r2SCAN predicts that Ta at the La position (Ta_La) in hexagonal LaAu5 (P6/mmm, no. 191) (sublattice concentration 1/6) has a density of states N(E) averaged over approximately EF ± 0.4 eV of 0.481 states/eV per atom. HSE06 predicts that tetragonal LaPd4In2 (I4/mmm, no. 139) has a theoretical band-gap energy of 0.00 eV.